DFT results

At the r2SCAN level, one additional C atom incorporated in an amorphous Ta₅₀Si₂₀N₃₀ matrix (mean across simulation cells, at the energetically most favorable site) (remark: a most stable site has a host atom moved to another place, and a lower one may have been missed; a learned potential made the glass) shows a carbon–host closest-approach distance of 2.11 Å and a number of nearest neighbors of C of 6.